First-principles data

PbFCl-type CaHCl in P4/nmm by PBEsol's harmonic phonons, and in part a learned potential's expansion of a structure that it relaxed and DFT didn't → band-gap ZPR -559 meV, band gap renormalization at room temperature relative to the static lattice -732 meV, temperature coefficient of the band gap near 300 K -0.921 meV/K
SrCa₂I₆ in P-31m by PBEsol's harmonic phonons, and in part a learned potential's expansion of a structure that it relaxed and DFT didn't → band-gap ZPR -145 meV, band gap renormalization at room temperature relative to the static lattice -324 meV, temperature coefficient of the band gap near 300 K -0.826 meV/K